{"compound": "a bilayer of ZrSSe (S-Zr-Se from the bottom) on ZrSSe (Se-Zr-S from the bottom) midway between AcB CaB and AcB AbC stacking", "system": "sites lettered from the bottom, anions in capitals", "method": "DFT-LDA", "remark": "not checked against measurements", "energy relative to AcB CaB stacking [meV per unit cell]": 10.07, "interlayer gap Δz between the interfacial atomic planes [Å]": 2.940}
{"compound": "bilayer of BiTeI (Te-Bi-I from the bottom) on BiTeI (I-Bi-Te from the bottom) in AcB BcA stacking", "system": "bottom-up stacking notation, uppercase anions", "method": "DFT-LDA", "remark": "not checked against measurements", "energy relative to AcB CaB stacking [meV per unit cell]": 138.04, "interlayer gap Δz between the interfacial atomic planes [Å]": 3.865}